Calculated properties

Task: estimate the r²SCAN+rVV10 result for AgIn10Se16 in P-4m2 (no spin).
Answer: mass per unit volume 5.88 g/cm^3, atomization energy per atom 3.31 eV/atom and density of states at the Fermi level 0.529 per eV per atom

Task: estimate the r2SCAN result for Fe2NiAl3 in Pmmm.
Answer: E_form -0.4 eV/atom

Q: What does RPA, on RPBE's structures give for the VAuB (010) surface in Cmcm (sites: 1)?
A: The hydrogen adsorption energy in the random phase approximation is -0.10 eV.

Task: estimate the PBEsol result for Ba3Fe2TeO9 in P63/mmc.
Answer: shear modulus G 68 GPa and E 173 GPa

Task: estimate the r2SCAN result for the Li7CuSi4O12 (100) surface in P1.
Answer: γ_surf 0.6 J/m2

Task: estimate the r2SCAN result for the Mg2NiRhSb2 (100) surface in P-4m2 (spin-paired calculation).
Answer: γ_surf 1.1 J/m2

Task: estimate the r2SCAN result for the Mn2C (011) surface in Pnnm.
Answer: γ_surf 1.9 J/m2

Task: estimate the r²SCAN+U result for GdCuMg2Mo6O16 in P3m1.
Answer: calculated smallest direct gap 1.21 eV